DFT results

* zinc-blende HfN: PET-OMAD-S (machine-learned potential) shear modulus (Hill average) 74.50 GPa, Young's modulus (Hill average) 198.2 GPa, energy relative to the P63/mmc structure 305.3 meV/atom, Poisson's ratio (Hill average) 0.330, longitudinal speed of sound in a polycrystal 5.137 km/s, transverse speed of sound in a polycrystal 2.588 km/s; vs observed: HfN (Fm-3m): Young's modulus 420 GPa (ceramic, 298 K, 5% porosity); HfN (cubic, Fm-3m): Poisson's ratio 0.25; HfN (rock salt, Fm-3m): shear modulus 174 GPa
* Fe-Co-Pt compound Fe8Co7Pt [#123]: EAM (force field) shear modulus (Hill average) 71.75 GPa, Young's modulus (Hill average) 192.0 GPa, elastic constant C11 240.0 GPa, elastic constant C12 181.7 GPa, elastic constant C13 176.8 GPa, elastic constant C33 229.7 GPa
* yttrium gallium nitride (Y3GaN4) [#166]: DFT (LDA) shear modulus (Hill average) 78.29 GPa, Young's modulus (Hill average) 206.2 GPa, elastic constant C11 317.1 GPa, elastic constant C12 145.3 GPa, elastic constant C13 104.7 GPa
* inverse perovskite Ba3PbO [Pm-3m]: revPBE (remark: doubtful) shear modulus (Hill average) 23.33 GPa, Young's modulus (Hill average) 56.26 GPa, elastic constant C11 58.25 GPa, elastic constant C12 18.66 GPa, elastic constant C44 26.04 GPa, Poisson's ratio (Hill average) 0.206
* In4PAs3 [#160]: MACE-MPA-0 (machine-learned potential) shear modulus (Hill average) 22.28 GPa, Young's modulus (Hill average) 59.07 GPa, elastic constant C11 93.00 GPa, elastic constant C12 41.47 GPa, elastic constant C13 34.90 GPa, elastic constant C33 99.96 GPa
* mercury beryllium telluride (HgBe4Te5) [#82]: PET-OMat-S (machine-learned potential) shear modulus (Hill average) 29.79 GPa, Young's modulus (Hill average) 74.90 GPa, elastic constant C11 84.35 GPa, elastic constant C12 30.63 GPa, elastic constant C13 37.78 GPa, elastic constant C33 81.09 GPa
* In2NP [#115]: PET-MAD-S 1.6 (machine-learned potential) shear modulus (Hill average) 38.61 GPa, Young's modulus (Hill average) 101.8 GPa, elastic constant C11 163.0 GPa, elastic constant C12 45.89 GPa, elastic constant C13 77.67 GPa, elastic constant C33 112.1 GPa
* hafnium titanium vanadium nitride (HfTi2V2N5) [#166]: PET-OMat-S (machine-learned potential) shear modulus (Hill average) 141.2 GPa, Young's modulus (Hill average) 355.8 GPa, elastic constant C11 410.3 GPa, elastic constant C12 146.0 GPa, elastic constant C13 172.6 GPa, elastic constant C33 418.5 GPa
* Mn4Te3Se [#221]: SevenNet-l3i5 (machine-learned potential) (remark: not the ground state) shear modulus (Hill average) 22.21 GPa, Young's modulus (Hill average) 55.15 GPa, elastic constant C11 67.56 GPa, elastic constant C12 19.59 GPa, elastic constant C44 21.10 GPa
* CuAu-ordered Ga2AsSb [#115], constrained to the Al2AsSb lattice: PET-OMat-S (machine-learned potential) shear modulus (Hill average) 32.92 GPa, Young's modulus (Hill average) 81.67 GPa, elastic constant C11 101.7 GPa, elastic constant C12 19.38 GPa, elastic constant C13 36.92 GPa, elastic constant C33 82.40 GPa
* scandium aluminum nitride (ScAlN2) [#123]: DFT (LDA) shear modulus (Hill average) 187.0 GPa, Young's modulus (Hill average) 445.7 GPa, elastic constant C11 512.0 GPa, elastic constant C12 77.11 GPa, elastic constant C13 138.7 GPa
* calcium lead tin oxide (CaPbSn2O6) [#123]: MACE-MPA-0 (machine-learned potential) shear modulus (Hill average) 80.95 GPa, Young's modulus (Hill average) 205.6 GPa, elastic constant C11 274.9 GPa, elastic constant C12 86.95 GPa, elastic constant C13 84.75 GPa, elastic constant C33 275.5 GPa
* barium iron titanium oxide (BaFe2TiO6) [#146]: rigid-ion Morse (force field) shear modulus (Hill average) 66.37 GPa, Young's modulus (Hill average) 174.0 GPa, elastic constant C11 277.2 GPa, elastic constant C12 113.5 GPa, elastic constant C13 85.12 GPa, elastic constant C33 259.6 GPa
* wurtzite ZnTe [P63mc]: SevenNet-0 (machine-learned potential) shear modulus (Hill average) 15.42 GPa, Young's modulus (Hill average) 41.29 GPa, elastic constant C11 64.10 GPa, elastic constant C12 35.10 GPa, elastic constant C13 28.11 GPa, elastic constant C33 72.20 GPa; vs observed: ZnTe (F-43m): shear modulus 23.5 GPa, Young's modulus 61.1 GPa
* lead cadmium iodide (PbCdI4) [#156]: PET-OMAD-S+D3(BJ) (machine-learned potential) shear modulus (Hill average) 9.01 GPa, Young's modulus (Hill average) 23.68 GPa, elastic constant C11 33.72 GPa, elastic constant C12 16.68 GPa, elastic constant C13 14.53 GPa, elastic constant C33 32.30 GPa
* hafnium platinum sulfide (HfPtS4) [#156]: PET-OMat-S+D3(BJ) (machine-learned potential) shear modulus (Hill average) 27.54 GPa, Young's modulus (Hill average) 68.55 GPa, elastic constant C11 156.2 GPa, elastic constant C12 42.93 GPa, elastic constant C13 13.91 GPa, elastic constant C33 41.10 GPa